the reaction CH3CNCH2* → CH3C* + CH2N* on Al/Cu-terminated θ-CuAl2(101)
functional: optB88-vdW//rev-vdW-DF2
remark: not checked against measurements
ΔE_rxn (species adsorbed separately): 0.17 eV

bare tungsten (110) substrate, band of the C-C stretch of CH2 bonded to C and Ru (mixed with the C-C stretch of CH3 bonded to C; one mode per cell) at the reacting site after the step Ru(dmbd)(CO)3 → Ru(dmbd)(CO)2* + CO* (dmbd = 2,3-dimethylbutadiene), 1.1 nm² per periodic cell
functional: DFT (PBEsol)
remark: such values missed their lab check in r2SCAN+rVV10; the product may have lower forms
harmonic wavenumber: 1280 cm⁻¹

bare iridium (111) substrate, band of the bend of CH bonded to two C and Ru (mixed with the C-C stretch of CH bonded to two C and Ru; the 4th highest in wavenumber of 6 such; 2 modes per cell) at the reacting site after the step RuCp2 → Ru(C5H5)* + C5H5*, 1.0 nm² per periodic cell
functional: r²SCAN+rVV10
remark: such values missed their lab check in r2SCAN+rVV10; the product may have lower forms
harmonic band position averaged over modes with intensities as weights: 1019 cm⁻¹
harmonic wavenumber with deuterium substituted for hydrogen: 781 cm⁻¹

Si3Ge (P-4m2) with Be on 6.25% of the Ge sites (7.5×10²⁰ cm⁻³), ordered alloy, periodic array of neutral dopants, at the undoped r2SCAN lattice, no spin-orbit coupling
functional: r2SCAN meta-GGA
remark: the same calculation in HSE06 missed its lab check
hole Drude effective mass: 0.380 m_e
unscreened plasma energy ħω_p: 2.34 eV

hexagonal niobium(III) nitride (P6̄m2), Fe diffusion via vacancies, substitutional on the Nb site, paired with V_Nb
functional: r2SCAN meta-GGA
remark: this method missed its lab check
extrinsic diffusion activation energy (fixed vacancy concentration): 2.29 eV

gas-phase ligand exchange Ti(CH3)2Cp2 + BH3 → TiH(CH3)Cp2 + BH2CH3
functional: PW6B95-D3(BJ)//ωB97X-D3(BJ)
remark: not checked against measurements
298 K activation enthalpy for the singlet channel measured from the separated-reactant asymptote: -13.0 kJ/mol

wurtzite zinc monoxide, N-S pair (NO–SO), charge +2, spin 1/2, about C1 symmetry, nucleus: Zn with 2 O at 1.85 to 1.86 Å, 1 N at 2.07 Å and 1 S at 2.38 Å, 2.07 Å from the atom with the most spin
functional: PBEsol on HSE06 geometries
CQ(⁶⁷Zn): 52.5 MHz
net unpaired spin inside the atomic Voronoi polyhedron: 0.058 electrons

the gas-phase insertion W(CH3)6 + SiCl2 → W(SiCl2CH3)(CH3)5
functional: r²SCAN-D4//ωB97X-D3(BJ)
remark: the same calculation in ωB97M-V missed its lab check on transition metals' reaction enthalpies
enthalpy change from reactants to products at 298 K: -234.7 kJ/mol

reaction 1/2 [NiCl2]2(g) + chd(g) → Ni(s) + C6H6(g) + 2 HCl(g), chd: 1,3-cyclohexadiene
functional: ωB97M(2) with measured sublimation enthalpies
remark: the same calculation in ωB97M-V missed its lab check
ΔrH(298 K): -0.62 eV

cubic ordered Mg₀.₇₅Cd₀.₂₅Te (P4̄3m), B incorporated on the Te sublattice (BTe), alloy with ordered site occupancies
functional: HSE06 hybrid DFT
full width at half maximum of the emission band at 300 K for electron capture at charge 0: 0.36 eV

θ-Al2O3 (C2/m), La migration by the interstitial mechanism, path: the lowest for long-range travel along one line, charge +3
functional: r2SCAN meta-GGA
remark: not checked against measurements
E_mig: 1.68 eV

reaction Ni(CH2CHCH2)(Cp)* → Ni(Cp)* + CH2CHCH2* on Ni-terminated δ-Ni2Si(100) (axes b < a < c) precovered with 7.6 H per nm², slab cell with a surface area of 1.05 nm²
functional: harmonic transition-state theory on rev-vdW-DF2
remark: this method missed its lab check on clean surfaces' barriers; the layer rearranges into a higher form than its reference, and a lower one may exist; an adsorbate's ring lies on the surface, and has nearly left its metal; close to its periodic image, so may depend on the cell's size; a lower path may have been missed; only an estimate, as no saddle converged; may be too fast, as any rise to the separated fragments isn't counted
base-10 logarithm of the forward reaction rate constant in s⁻¹ at 200 °C: 8.4
base-10 logarithm of the forward reaction rate constant in s⁻¹ at 300 °C: 9.4
base-10 logarithm of the forward reaction rate constant in s⁻¹ at 400 °C: 10.1

amorphous Ga₂O₃, Ga atom (bonded to 4 O; 3.33 Å from the defect) at an O vacancy holding two H (charge 0; as two H on metals; the missing O was bonded to 3 Ga; nearest metals Ga at 1.8 Å, Ga at 1.9 Å, Ga at 2.0 Å, Ga at 2.8 Å and Ga at 3.2 Å)
functional: HSE06 on r²SCAN geometries
remark: such values missed their lab check; a learned potential made the glass
⁷¹Ga C_Q: -15.4 MHz

diamond cubic Si (Fd-3m), Zn on Si's site next to interstitial Na, charge 0, spin 1/2, about Cs symmetry, nucleus: Si with 3 Si at 2.33 to 2.40 Å, 1 Zn at 2.45 Å and 1 Na at 2.73 Å, 4.02 Å from the atom with the most spin, mean of 2 alike
functional: DD-PBE0 on HSE06 geometries
remark: probably depends on the cell's size; rough, as it's sensitive to the k-mesh; the isotropic part lacks core polarization
²⁹Si isotropic hyperfine coupling constant: -4.44 MHz
anisotropic part b of the silicon-29 hyperfine interaction (where A∥ = a + 2b): -3.74 MHz

bare Ru(0001), band of the bend of CH bonded to two C and Ru (mixed with the skeletal bend at Ru bonded to 10 C; skeletal bend at CH bonded to two C and two Ru; the 6th highest in wavenumber of 6 such; one mode per cell) at the reacting site after the step RuCp2 → C10H9Ru* + H* (RuCp2 dissociates at a C-H bond of a ring), 1.0 nm² cell
functional: r²SCAN+rVV10
remark: not checked against measurements; the product may have lower forms
IR band intensity per simulation cell (electric field along the surface normal): 0.1 km/mol

self-trapped holes (a peroxide at charge +2) in amorphous Ga-Zn oxide (Ga:Zn = 5:1), EF at the bottom of the conduction band, pristine film as reference
functional: HISS
remark: a learned potential made the glass; not checked against measurements, and a related check on crystals missed
site-to-site standard deviation of the formation energy with EF at the valence band maximum, q = +2: 0.28 eV

amorphous In-Ga-Zn-O (In:Ga:Zn = 5:1:3), Ga atom (bonded to 4 O; 3.88 Å from the defect) at an O vacancy (charge 0; the missing O was bonded to 2 In, 1 Ga and 1 Zn; nearest metals In at 1.7 Å, In at 1.9 Å, Zn at 2.6 Å, Ga at 3.2 Å and Ga at 3.3 Å)
functional: HSE06 on r²SCAN geometries
remark: such values missed their lab check; a learned potential made the glass
⁷¹Ga C_Q: -11.5 MHz

rutile titanium(IV) oxide (P4₂/mnm), vanadium incorporated on the Ti sublattice, N↑ − N↓ equivalent to 0 μB at q = +1 and 1 μB at q = 0
functional: HSE06 hybrid DFT
remark: depends on the cell's size; such energies were too low in their lab check
classical (Franck-Condon) emission energy for radiative electron capture at charge +1: 0.37 eV
vertical optical transition energy for electron ionization at q = 0: 2.92 eV

reaction C2H4* → 2 CH2* on Si-terminated PtSi(011) (axes b < a < c) precovered with 15.8 Si per nm², slab cell with a surface area of 1.58 nm²
functional: harmonic transition-state theory on optB88-vdW//rev-vdW-DF2
remark: the same calculation in rev-vdW-DF2 missed its lab check on clean surfaces' barriers; the surface itself rearranges; the layer rearranges into a higher form than its reference, and a lower one may exist; the barrier may be too high, as the path starts above the reactants' lowest state; the search may have missed a lower arrangement of the layer
base-10 logarithm of the forward reaction rate constant in s⁻¹ at 200 °C: -11.7
base-10 logarithm of the forward reaction rate constant in s⁻¹ at 300 °C: -7.2
base-10 logarithm of the forward reaction rate constant in s⁻¹ at 400 °C: -4.0

complexation reaction [Cu(C₆H₄N₃)(H₂O)] + C₆H₄N₃⁻ → [Cu(C₆H₄N₃)₂]⁻ + H₂O in water, ligand, in any protonation state: benzotriazole
functional: r²SCAN-D4/SMD//B3LYP-D4 with 12 explicit outer waters
remark: the same calculation in ωB97M-V/SMD missed its lab check; the method's mean absolute error on like measurements is 2.9 log units
common logarithm of the equilibrium binding constant at 25 °C: 6.1

O–P bond cleavage in adsorbed PO on Pt(111), leaving O* and P*
functional: optB88-vdW//rev-vdW-DF2
remark: not checked against measurements
ΔE_rxn (species adsorbed separately): 1.06 eV

single Sn atom on unsupported graphene with a six-carbon hole (one ring) functionalized with H, one per rim atom on all 6 rim atoms, transition state for permeation through the layer
functional: r²SCAN+rVV10
distance of closest approach between Sn and H atoms: 2.17 Å

SiO₂ (amorphous, 4.1 surface OH per nm²), Cl atom (in a molecule with no bond to the surface; bonded to Si; one of 2 alike) of intact adsorbed SiMe2Cl2, surface coverage 0.69 nm⁻²
functional: r²SCAN ΔSCF on r²SCAN+rVV10 geometries
remark: not checked against measurements; one small patch, and a learned potential made the glass; the surface is metastable, as it has a lower form
core-level Cl 2p3/2 binding-energy shift (relative to Cl bonded to Si in gaseous SiMe2Cl2): -0.34 eV
initial-state part of the Cl 2p3/2 shift (relative to Cl bonded to Si in gaseous SiMe2Cl2): 0.48 eV
final-state (screening) part of the Cl 2p3/2 shift (relative to Cl bonded to Si in gaseous SiMe2Cl2): -0.82 eV

clean (010)-oriented NiSi surface (Pnma convention, b shorter than a and c), C atom (bonded to H and 2 C, and to Ni of the surface) of intact adsorbed CpH, surface coverage 0.89 nm⁻²
functional: RPBE ΔSCF on r²SCAN+rVV10 geometries
remark: not checked against measurements; the thin slab distorts; the surface is metastable, as it has a lower form
core-level C 1s binding-energy shift (relative to C bonded to H and 2 C in gaseous CpH, 1.35 and 1.46 Å from its heavy neighbours, after adding the adsorbate-free surface's work function): -1.45 eV

rock-salt AlN co-doped with 12.5 at.% Zn and 12.5 at.% Sn (cation basis), σ = 0, single SQS configuration, Al₃₆Zn₆Sn₆N₄₈
functional: r²SCAN+rVV10
mean Al charge state from Bader partitioning, positive for electron loss: 2.53 e
mean Sn charge state from Bader partitioning, positive for electron loss: 2.27 e
mean Zn charge state from Bader partitioning, positive for electron loss: 1.20 e
mean N charge state from Bader partitioning, positive for electron loss: -2.33 e

indium monophosphide (F4̄3m), ordered alloy with silicon at a site fraction x = 1/8 on the phosphorus sublattice, neutral In₈P₇Si supercell, space group F4̄3m, (111)[112̄] shear, all other stress components relaxed
functional: r2SCAN meta-GGA
true shear stress at a shear strain of 1.4%: 0.25 GPa
true shear stress at a shear strain of 3.5%: 0.62 GPa
true shear stress at a shear strain of 7%: 1.24 GPa
true shear stress at a shear strain of 10.5%: 1.84 GPa
true shear stress at a shear strain of 14%: 2.40 GPa
true shear stress at a shear strain of 17.5%: 2.88 GPa

pristine Ge(100) in the p(2×2) asymmetric-dimer structure, band of the Mo-Cl stretch of Cl bonded to Mo (one mode per cell) at the reacting site before the step MoO2Cl* → MoO2* + Cl* (earlier: MoO2Cl2 dissociates at its bond to Cl), 1.3 nm² per periodic cell
functional: DFT (PBEsol)
remark: not checked against measurements; rough, from few k-points
absolute IR intensity A per cell (E ∥ surface, both directions summed): 74 km/mol

lutetium-doped ZrO₂, antipolar orthorhombic phase (Pbca), 6.25% of cation sites doped, 1.56% of oxygen sites vacant as compensation, in-plane cell vectors of the polar phase's (111) plane scaled by +2% biaxial strain, own orientation of lowest energy, one special quasi-random Zr₃₀Lu₂O₆₃ cell
functional: r2SCAN meta-GGA
remark: not checked against measurements
energy relative to the polar o-phase (Pca2_1) film: 1.0 meV per formula unit

GaSb (F-43m) with Se on 1.56% of the Sb sites (2.7×10²⁰ cm⁻³), periodic array of neutral dopants, at the undoped r2SCAN+rVV10 lattice, no spin-orbit coupling
functional: TASK on r²SCAN geometries
remark: the same calculation in HSE06 missed its lab check; the sampled k-points may miss some valleys
absorption-edge blueshift for the pristine host with as many added electrons and a uniform compensating background: 0.459 eV
optical effective mass of the undoped host with the same number of electrons added in a jellium background: 0.159 m_e
unscreened plasma energy ħω_p of the undoped host at the same electron density in jellium: 1.54 eV

H-capped 4H-SiC(0001) with 6.1 H per nm² swapped for Br (one H on every top Si before exchange), reaction H(surface) + 1/2 Br2(g) → Br(surface) + 1/2 H2(g), 0.98 nm² slab cell
functional: RPBE//r²SCAN+rVV10
remark: r2SCAN+rVV10 missed its lab check on metals; on the hexagonally stacked one of this polytype's two terraces
mean differential reaction energy over the range from zero to this coverage: -0.76 eV

ZnS, layered hexagonal, buckling suppressed by constraint, Ca dopant on 33.3% of cation sites, σ = 0, single SQS configuration, Zn₃₂Ca₁₆S₄₈
functional: HSE06 on r²SCAN+rVV10 geometries
remark: not checked against measurements
E_VBM − E_VBM(wurtzite), aligned at the anions: 0.26 eV
CBM offset from the wurtzite phase with alignment at the anions: -0.14 eV

a free-standing (001) film of 6 cation layers cut from polar orthorhombic (Pca21) Hf0.5Zr0.5O2, polar axis c, Hf and Zr in alternate planes, 1×2 cell, with 2 × (OH⁻ added on the positive face and H⁺ added on the negative face), doped with 1 Ce for Hf per 53 Å² cell, dopants in the outermost cation layer at the polarization's positive face
functional: r²SCAN on r²SCAN+rVV10 geometries
remark: not checked against measurements
solution energy per Ce, taking up fluorite CeO₂ and giving off monoclinic HfO₂: -0.299 eV per Ce